Simulation summary

r2SCAN+rVV10 predicts that the reaction OH* + EtSH → SEt* + H2O (surface group's replacement) on hydroxylated α-cristobalite SiO2(101) with 4.9 single silanols per nm² (1.63 nm² supercell) has a length of the newly formed Si-S bond in the product of 2.13 Å.